crystal, space group, case, theory, remark, photon energy at which absorption reaches 1 per μm [eV]
TeI (tellurium monoiodide), "C2/m, No. 12", -, "r²SCAN+rVV10 with independent particles and HSE06's gap, where absorption reaches 1 per μm", 0.33 eV above the gap, 1.20
NbKO2F2, "P2_1/m, No. 11", "gap: HSE06, wavelength: 589, thickness: 500", "r²SCAN+rVV10 with independent particles and HSE06's gap, where absorption reaches 1 per μm", -, 5.56
MoZnCa2N4, "I-4, No. 82", -, "r²SCAN with independent particles and HSE06's gap, where absorption reaches 1 per μm", "by direct transitions alone, 0.33 eV above the indirect gap", 3.79
TcMg2LiN4, "Pnma, No. 62", -, "r²SCAN with independent particles and HSE06's gap, where absorption reaches 1 per μm", -, 3.08